First-principles data

amorphous oxide with a metal composition of In:Ga:Zn = 3:1:2, In atom (bonded to 6 O; 3.44 Å from the defect) at interstitial H (charge +1; as a hydroxyl; nearest metals Ga at 2.3 Å, In at 2.7 Å, In at 2.7 Å, In at 2.9 Å and In at 2.9 Å) by HSE06 on r²SCAN geometries (remark: such values missed their lab check, which had only other elements; a learned potential made the glass; includes a lasting rearrangement of the glass) => quadrupole coupling constant C_Q of ¹¹⁵In -195 MHz
amorphous In-Zn oxide (In:Zn = 1:2), In atom (bonded to 6 O; 2.40 Å from the defect) at an O vacancy holding two H (charge +2; as one H on metal and a hydroxyl; the missing O was bonded to 1 In and 3 Zn; nearest metals Zn at 1.7 Å, In at 1.9 Å, Zn at 2.2 Å, Zn at 2.7 Å and In at 3.3 Å) by r2SCAN meta-GGA (remark: such values missed their lab check, which had only other elements; a learned potential made the glass) => quadrupole coupling constant C_Q of ¹¹⁵In -81 MHz, asymmetry parameter η of the electric field gradient tensor 0.88
amorphous oxide with a metal composition of In:Ga:Zn = 3:1:1, In atom (bonded to 6 O at 2.03 to 2.64 Å), quenched structure 7, no defects by LAK on r²SCAN geometries (remark: such values missed their lab check, which had only other elements; a learned potential made the glass) => quadrupole coupling constant C_Q of ¹¹⁵In 206 MHz
amorphous oxide with a metal composition of In:Ga:Zn = 10:1:1, In atom (bonded to 6 O; 3.72 Å from the defect) at an O vacancy with one H 3.3 Å away (charge -1; as H on metal; the missing O was bonded to 2 Ga and 1 Zn; the metals nearest to the vacant site are Ga at 1.6 Å, In at 2.0 Å, Ga at 2.2 Å, Zn at 3.3 Å and In at 3.7 Å) by HSE06 on r²SCAN geometries (remark: such values missed their lab check, which had only other elements; a learned potential made the glass; it may ionize in a larger cell; metals trap two of the electrons, and in HSE06 such forms are almost never as stable as charge +1; includes a lasting rearrangement of the glass) => quadrupole coupling constant C_Q of ¹¹⁵In -219 MHz
a-InGaO (In:Ga = 1:2), In atom (bonded to 5 O and 1 H; to 6 O without the defect; 1.94 Å from the defect) at an O vacancy holding one H (charge +1; as H on metal; the missing O was bonded to 1 In and 2 Ga; nearest metals Ga at 1.7 Å, In at 2.0 Å, Ga at 2.6 Å, Ga at 3.3 Å and In at 3.4 Å) by LAK on r²SCAN geometries (remark: such values missed their lab check, which had only other elements; a learned potential made the glass) => quadrupole coupling constant C_Q of ¹¹⁵In -302 MHz
amorphous oxide with a metal composition of In:Ga:Zn = 2:1:2, In atom (bonded to 4 O; 3.59 Å from the defect) at interstitial H (charge -1; as H on metal; nearest metals In at 1.8 Å, Zn at 1.9 Å, Ga at 2.7 Å, Zn at 2.8 Å and In at 3.6 Å) by r2SCAN meta-GGA (remark: such values missed their lab check, which had only other elements; a learned potential made the glass; usually not the lowest form at this charge; includes a lasting rearrangement of the glass) => quadrupole coupling constant C_Q of ¹¹⁵In -298 MHz, asymmetry parameter η of the electric field gradient tensor 0.51
amorphous oxide with a metal composition of In:Ga:Zn = 1:4:1, In atom (bonded to 6 O; 3.95 Å from the defect) at an O vacancy (charge 0; the missing O was bonded to 1 In and 2 Ga; nearest metals Ga at 1.3 Å, In at 1.9 Å, Ga at 2.0 Å, Zn at 3.3 Å and Ga at 3.4 Å) by r2SCAN meta-GGA (remark: such values missed their lab check, which had only other elements; a learned potential made the glass) => quadrupole coupling constant C_Q of ¹¹⁵In -166 MHz, asymmetry parameter η of the electric field gradient tensor 0.63
amorphous In-Ga oxide (In:Ga = 2:1), In atom (bonded to 5 O; 3.62 Å from the defect) at an O vacancy (charge +2; the missing O was bonded to 1 In and 2 Ga; nearest metals Ga at 2.1 Å, In at 2.2 Å, Ga at 2.6 Å, Ga at 2.8 Å and In at 3.6 Å) by r2SCAN meta-GGA (remark: such values missed their lab check, which had only other elements; a learned potential made the glass; includes a lasting rearrangement of the glass; the sign means little, as η is near 1) => quadrupole coupling constant C_Q of ¹¹⁵In -307 MHz, asymmetry parameter η of the electric field gradient tensor 0.90
a-InZnO (In:Zn = 5:1), In atom (bonded to 6 O at 2.04 to 2.27 Å), quenched structure 4, no defects by r²SCAN with semicore states (remark: such values missed their lab check, which had only other elements; a learned potential made the glass; the sign means little, as η is near 1) => quadrupole coupling constant C_Q of ¹¹⁵In 204 MHz
a-InZnO (In:Zn = 2:1), In atom (bonded to 6 O; to 5 O without the defect; 2.86 Å from the defect) at an O vacancy holding two H (charge +2; as one H on metal and a hydroxyl; the missing O was bonded to 4 In; nearest metals In at 1.9 Å, In at 2.4 Å, In at 2.5 Å, In at 2.9 Å and Zn at 3.5 Å) by r2SCAN meta-GGA (remark: such values missed their lab check, which had only other elements; a learned potential made the glass) => quadrupole coupling constant C_Q of ¹¹⁵In 379 MHz, asymmetry parameter η of the electric field gradient tensor 0.40
amorphous In-Ga oxide (In:Ga = 3:1), In atom (bonded to 5 O; to 6 O without the defect; 2.82 Å from the defect) at an O vacancy (charge +2; the missing O was bonded to 3 In and 1 Ga; nearest metals Ga at 2.0 Å, In at 2.3 Å, In at 2.7 Å, In at 2.8 Å and In at 3.1 Å) by LAK on r²SCAN geometries (remark: such values missed their lab check, which had only other elements; a learned potential made the glass) => quadrupole coupling constant C_Q of ¹¹⁵In -329 MHz
a-InGaO (In:Ga = 1:5), In atom (bonded to 6 O and 1 H; to 5 O without the defect; 2.30 Å from the defect) at interstitial H (charge -1; as H on metal; nearest metals Ga at 1.5 Å, In at 2.3 Å, Ga at 2.3 Å, Ga at 3.5 Å and Ga at 3.5 Å) by r2SCAN meta-GGA (remark: such values missed their lab check, which had only other elements; a learned potential made the glass; usually not the lowest form at this charge; includes a lasting rearrangement of the glass) => quadrupole coupling constant C_Q of ¹¹⁵In 337 MHz, asymmetry parameter η of the electric field gradient tensor 0.37
amorphous In-Ga-Zn oxide (In:Ga:Zn = 5:1:3), In atom (bonded to 5 O; 2.73 Å from the defect) at an O vacancy holding two H (charge +2; as one H on metal and a hydroxyl; the missing O was bonded to 2 In and 2 Zn; nearest metals In at 1.9 Å, Zn at 2.1 Å, Zn at 2.2 Å, In at 2.6 Å and Zn at 3.7 Å) by HSE06 on r²SCAN geometries (remark: such values missed their lab check, which had only other elements; a learned potential made the glass) => quadrupole coupling constant C_Q of ¹¹⁵In -190 MHz
amorphous oxide with a metal composition of In:Ga:Zn = 2:1:3, In atom (bonded to 5 O; 3.44 Å from the defect) at interstitial H (charge -1; as H on metal; nearest metals Ga at 1.6 Å, Zn at 1.9 Å, Zn at 3.1 Å, In at 3.2 Å and In at 3.3 Å) by LAK on r²SCAN geometries (remark: such values missed their lab check, which had only other elements; a learned potential made the glass; usually not the lowest form at this charge; includes a lasting rearrangement of the glass) => quadrupole coupling constant C_Q of ¹¹⁵In 167 MHz
a-InZnO (In:Zn = 1:1), In atom (bonded to 5 O at 2.09 to 2.27 Å), quenched structure 5, no defects by LAK on r²SCAN geometries (remark: such values missed their lab check, which had only other elements; a learned potential made the glass) => quadrupole coupling constant C_Q of ¹¹⁵In -269 MHz
amorphous oxide with a metal composition of In:Ga:Zn = 1:2:1, In atom (with a share of the trapped electrons; neighbours O at 2.19 and 2.26 Å; nearest metal Zn at 2.93 Å; 2.32 Å from the defect) at an O vacancy holding one H (charge -1; as H on metal; the missing O was bonded to 1 In and 2 Zn; nearest metals Zn at 1.7 Å, Zn at 1.9 Å, In at 2.3 Å, Ga at 3.3 Å and Ga at 3.7 Å) by r2SCAN meta-GGA (remark: such values missed their lab check, which had only other elements; a learned potential made the glass; metals trap two of the electrons, and in HSE06 such forms are almost never as stable as charge +1) => quadrupole coupling constant C_Q of ¹¹⁵In 341 MHz, asymmetry parameter η of the electric field gradient tensor 0.51
In₂O₃ (amorphous), In atom (bonded to 5 O and 1 H; to 6 O without the defect; 2.04 Å from the defect) at interstitial H (charge -1; as H on metal; nearest metals In at 1.9 Å, In at 2.0 Å, In at 2.8 Å, In at 3.0 Å and In at 3.3 Å) by LAK on r²SCAN geometries (remark: such values missed their lab check, which had only other elements; a learned potential made the glass; usually not the lowest form at this charge) => quadrupole coupling constant C_Q of ¹¹⁵In -209 MHz
amorphous oxide with a metal composition of In:Ga:Zn = 2:3:1, In atom (bonded to 6 O at 2.09 to 2.30 Å), quenched structure 5, no defects by LAK on r²SCAN geometries (remark: such values missed their lab check, which had only other elements; a learned potential made the glass; the sign means little, as η is near 1) => quadrupole coupling constant C_Q of ¹¹⁵In -108 MHz
amorphous oxide with a metal composition of In:Ga:Zn = 1:1:2, In atom (bonded to 5 O at 2.08 to 2.23 Å), quenched structure 8, no defects by LAK on r²SCAN geometries (remark: such values missed their lab check, which had only other elements; a learned potential made the glass) => quadrupole coupling constant C_Q of ¹¹⁵In -230 MHz
amorphous InGaZnO4 of low density (5.53 g/cm³), In atom (bonded to 5 O; 2.53 Å from the defect) at interstitial H (charge +1; as a hydroxyl; nearest metals In at 2.5 Å, In at 2.6 Å, Ga at 2.9 Å, In at 3.2 Å and In at 3.5 Å) by HSE06 on r²SCAN geometries (remark: such values missed their lab check, which had only other elements; a learned potential made the glass) => quadrupole coupling constant C_Q of ¹¹⁵In 350 MHz
amorphous oxide with a metal composition of In:Ga:Zn = 3:2:1, In atom (bonded to 6 O; 2.74 Å from the defect) at interstitial H (charge -1; as a hydroxyl; nearest metals Ga at 2.4 Å, Ga at 2.5 Å, Zn at 2.5 Å, In at 2.7 Å and In at 2.7 Å) by r2SCAN meta-GGA (remark: such values missed their lab check, which had only other elements; a learned potential made the glass; it may ionize in a larger cell; metals trap two of the electrons, and in HSE06 such forms are almost never as stable as charge +1) => quadrupole coupling constant C_Q of ¹¹⁵In 155 MHz, asymmetry parameter η of the electric field gradient tensor 0.76
amorphous oxide with a metal composition of In:Ga:Zn = 2:2:1, In atom (bonded to 5 O; 2.62 Å from the defect) at interstitial H (charge -1; as a hydroxyl; nearest metals In at 2.6 Å, Ga at 2.7 Å, In at 2.8 Å, Ga at 2.8 Å and In at 2.8 Å) by HSE06 on r²SCAN geometries (remark: such values missed their lab check, which had only other elements; a learned potential made the glass; metals trap two of the electrons, and in HSE06 such forms are almost never as stable as charge +1; includes a lasting rearrangement of the glass) => quadrupole coupling constant C_Q of ¹¹⁵In -316 MHz
amorphous In-Ga-Zn oxide (In:Ga:Zn = 4:1:1), In atom (bonded to 5 O; 3.36 Å from the defect) at an O vacancy holding two H (charge 0; as two H on metals; the missing O was bonded to 4 In; nearest metals In at 2.1 Å, In at 2.2 Å, In at 2.3 Å, In at 2.4 Å and Ga at 3.2 Å) by HSE06 on r²SCAN geometries (remark: such values missed their lab check, which had only other elements; a learned potential made the glass) => quadrupole coupling constant C_Q of ¹¹⁵In 303 MHz
amorphous In-Ga-Zn oxide (In:Ga:Zn = 5:1:6), In atom (bonded to 5 O; 3.09 Å from the defect) at interstitial H (charge -1; as H on metal; nearest metals Zn at 1.6 Å, Zn at 1.7 Å, In at 3.1 Å, In at 3.4 Å and Zn at 3.4 Å) by r2SCAN meta-GGA (remark: such values missed their lab check, which had only other elements; a learned potential made the glass; usually not the lowest form at this charge; includes a lasting rearrangement of the glass) => quadrupole coupling constant C_Q of ¹¹⁵In 402 MHz, asymmetry parameter η of the electric field gradient tensor 0.77